MgSeI₆ (P312, no. 149) by optB86b-vdW => formation energy -0.37 eV/atom
ZnSb2Po2I4 (P3m1) by HSE06+D3 => formation energy -0.30 eV/atom